DFT results

crystal  symmetry  functional  calculated band-gap energy [eV]
CuAsSe2  R3m  PBE  0.32